crystal, system, theory, ground-state partial charge on boron from Bader analysis [e], change in B Bader charge relative to the perfect crystal [e]
c-BN, "point defect C_B, charge -1, atom: B with 3 N at 1.54 Å and 1 C at 1.61 Å, 1.6 Å from the defect", DFT (r2SCAN), 2.11, -0.08